First-principles data

anatase TiO2 [I41/amd], N on O's site, charge 0, spin 1/2, about C2v symmetry, nucleus: Ti with 5 O at 1.92 to 2.00 Å and 1 N at 2.07 Å, 2.07 Å from the atom with the most spin by r²SCAN on HSE06 geometries (remark: this charge is never the stable one) -> ⁴⁷Ti quadrupolar coupling constant -6.65 MHz, net spin within the atom's Voronoi cell 0.005 electrons